First-principles data

- ZnCo4Y in F-43m: r²SCAN energy of formation -0.07 eV per atom